Q: What does GGA-PBEsol give for Ru4Al3Sn (Im-3m)?
A: The density of states N(E) averaged over approximately E_F ± 0.4 eV is 0.684 states/eV per atom, the Hill shear modulus is 112.3 GPa, the Young's modulus (Voigt–Reuss–Hill average) is 287.7 GPa, the highest zone-center phonon frequency of the computed cell is 326.9 cm⁻¹, the E_mix (ref. RuAl and RuSn, both Pm-3m) is 6.511 meV/atom and the Poisson's ratio (Hill) is 0.281.

Q: What does HISS give for orthorhombic CoSi (#62)?
A: The density of states N(E) averaged over approximately E_F ± 0.4 eV is 0.188 states/eV per atom.

Q: What does optB86b-vdW+U give for orthorhombic BaSrCaFeO5 (#44)?
A: The density of states N(E) averaged over approximately E_F ± 0.4 eV is 0.190 states/eV per atom, the degree of spin polarisation around E_F is 94.34 % and the largest on-site spin moment is 3.757 μB.

Q: What does r2SCAN+SOC give for VPd3 (P4/mmm)?
A: The density of states N(E) averaged over approximately E_F ± 0.4 eV is 0.931 states/eV per atom.

Q: What does r²SCAN give for orthorhombic Mn2AlSi (#71)?
A: The density of states N(E) averaged over approximately E_F ± 0.4 eV is 0.423 states/eV per atom, the degree of spin polarisation around E_F is -32.78 % and the largest on-site spin moment is 2.529 μB.

Task: estimate the HSE result for Ca3LaFe4C4 (I4mm).
Answer: density of states N(E) averaged over approximately E_F ± 0.4 eV 0.351 states/eV per atom

Q: What does AM05 give for orthorhombic V6Pd2CuAu (#38)?
A: The density of states N(E) averaged over approximately E_F ± 0.4 eV is 0.907 states/eV per atom.

Task: estimate the r²SCAN result for monoclinic Sc6BiSb2S3 (#12).
Answer: density of states N(E) averaged over approximately E_F ± 0.4 eV 0.461 states/eV per atom, highest zone-center phonon frequency of the computed cell 297.8 cm⁻¹ and E_mix (ref. Sc2BiS and Sc2SbS, both R-3m) 1.302 meV/atom

Q: What does r2SCAN+D3(BJ) give for trigonal TaMo3Se7Te (#156) (at 4.5 GPa)?
A: The density of states N(E) averaged over approximately E_F ± 0.4 eV is 0.215 states/eV per atom.

Q: What does LDA give for orthorhombic V5Cr (#65)?
A: The density of states N(E) averaged over approximately E_F ± 0.4 eV is 1.430 states/eV per atom.

Task: estimate the GGA-PBEsol result for tetragonal BaPtTe (#109).
Answer: density of states N(E) averaged over approximately E_F ± 0.4 eV 0.206 states/eV per atom and highest zone-center phonon frequency of the computed cell 171.6 cm⁻¹

Task: estimate the HSE result for monoclinic AgIn2NiBiSb (#5).
Answer: density of states N(E) averaged over approximately E_F ± 0.4 eV 0.376 states/eV per atom and E_mix (ref. AgIn2NiBi2 and AgIn2NiSb2, both F222) -2.371 meV/atom

Q: What does BEEF-vdW give for orthorhombic HfTi2V6Mn3 (#71) (-2.4% biaxial strain in the (001) plane)?
A: The density of states N(E) averaged over approximately E_F ± 0.4 eV is 1.047 states/eV per atom.

Q: What does r2SCAN+D3(BJ)-ATM give for tetragonal HfTa2Mo3C6 (#123)?
A: The density of states N(E) averaged over approximately E_F ± 0.4 eV is 0.434 states/eV per atom.

Task: estimate the r²SCAN result for Lu2InSn3O6 (C2/m) (-1% biaxial strain in the (010) plane).
Answer: density of states N(E) averaged over approximately E_F ± 0.4 eV 0.124 states/eV per atom, E_strain 2.396 meV/atom and average in-plane stress (tensile positive) -2.384 GPa

Q: What does HSE give for tetragonal MoPd2Zn (#139)?
A: The density of states N(E) averaged over approximately E_F ± 0.4 eV is 0.647 states/eV per atom.

Task: estimate the r2SCAN+D3(BJ) result for Lu8Si5C (I-4).
Answer: density of states N(E) averaged over approximately E_F ± 0.4 eV 0.307 states/eV per atom

Task: estimate the r²SCAN result for Ba4CuPdO6 (C2/m).
Answer: density of states N(E) averaged over approximately E_F ± 0.4 eV 0.181 states/eV per atom

Task: estimate the r²SCAN result for rhombohedral CrPdFe3Ni (#160).
Answer: density of states N(E) averaged over approximately E_F ± 0.4 eV 0.776 states/eV per atom, degree of spin polarisation around E_F -24.84 %, highest zone-center phonon frequency of the computed cell 371.7 cm⁻¹, largest on-site spin moment 3.535 μB and E_mix (ref. CrPdNi4 and CrPdFe4, both F-43m) -46.63 meV/atom

Task: estimate the TM result for tetragonal AlSnS2 (#140).
Answer: density of states N(E) averaged over approximately E_F ± 0.4 eV 0.309 states/eV per atom

Q: What does LDA give for trigonal CSn3 (#156)?
A: The density of states N(E) averaged over approximately E_F ± 0.4 eV is 0.346 states/eV per atom.

Q: What does GGA-PBEsol give for monoclinic Y6In2GaP3 (#12) (+0.5% biaxial strain in the (010) plane)?
A: The density of states N(E) averaged over approximately E_F ± 0.4 eV is 0.498 states/eV per atom, the E_strain is 0.526 meV/atom and the average in-plane stress (tensile positive) is 0.624 GPa.

Q: What does r²SCAN give for orthorhombic HfTa3Pd2Sb6 (#42)?
A: The density of states N(E) averaged over approximately E_F ± 0.4 eV is 0.554 states/eV per atom, the highest zone-center phonon frequency of the computed cell is 211.9 cm⁻¹ and the E_mix (ref. Ta2PdSb3 and Hf2PdSb3, both P-4m2) is 7.385 meV/atom.

Q: What does LDA give for monoclinic TiSn3Te4S4 (#10)?
A: The density of states N(E) averaged over approximately E_F ± 0.4 eV is 0.445 states/eV per atom.

Q: What does r²SCAN give for orthorhombic NbVN2 (#25) (2 + 2 superlattice)?
A: The density of states N(E) averaged over approximately E_F ± 0.4 eV is 0.185 states/eV per atom.

Q: What does r²SCAN give for V3MoS5Se3 (P3m1)?
A: The density of states N(E) averaged over approximately E_F ± 0.4 eV is 0.199 states/eV per atom, the degree of spin polarisation around E_F is -47.38 % and the largest on-site spin moment is 1.033 μB.

Q: What does optB88-vdW give for monoclinic BaSr2Ca3Mg6 (#12)?
A: The density of states N(E) averaged over approximately E_F ± 0.4 eV is 0.868 states/eV per atom.

Task: estimate the r²SCAN result for cubic MoSTe (#216).
Answer: density of states N(E) averaged over approximately E_F ± 0.4 eV 0.662 states/eV per atom

Q: What does GGA-PBEsol give for Ag2TiInO4 (C2/m) (remark: not the ground state)?
A: The density of states N(E) averaged over approximately E_F ± 0.4 eV is 0.405 states/eV per atom, the highest zone-center phonon frequency of the computed cell is 596.3 cm⁻¹ and the largest on-site spin moment is 0.407 μB.

Q: What does rMS-RPBEl give for tetragonal CaMg2Zn3 (#123)?
A: The density of states N(E) averaged over approximately E_F ± 0.4 eV is 0.384 states/eV per atom.

Task: estimate the LDA result for tetragonal Co2AlRu3Cu2 (#107).
Answer: density of states N(E) averaged over approximately E_F ± 0.4 eV 1.154 states/eV per atom, degree of spin polarisation around E_F -11.24 % and largest on-site spin moment 0.961 μB

Task: estimate the rVV10 result for rhombohedral YTiBr6 (#146).
Answer: density of states N(E) averaged over approximately E_F ± 0.4 eV 0.466 states/eV per atom, degree of spin polarisation around E_F 94.61 %, highest zone-center phonon frequency of the computed cell 250.6 cm⁻¹ and largest on-site spin moment 0.887 μB